Computed values

Calculations on rhombohedral ordered Sc0.6In0.4N [R-3m, #166] (-0.75% biaxial strain parallel to (0001)) with DFT-PBE yield an elastic strain energy of 1.858 meV atom⁻¹ and an average in-plane stress (σ_xx + σ_yy)/2 (tensile > 0) of -3.292 GPa.